Simulation summary

monoclinic hafnium oxide, (N(O) + In(Hf)) complex, charge +3, spin 1/2, on the O site with 3 Hf at a mean 2.08 Å, about C1 symmetry, nucleus: Hf with 7 O at 2.03 to 2.31 Å, 3.1 Å from the atom with the most spin by DD-PBE0 on HSE06 geometries (remark: the isotropic part lacks core polarization) => A_iso(¹⁷⁷Hf) 22.0 MHz, axial part (A∥ − A_iso)/2 of the ¹⁷⁷Hf hyperfine tensor 2.00 MHz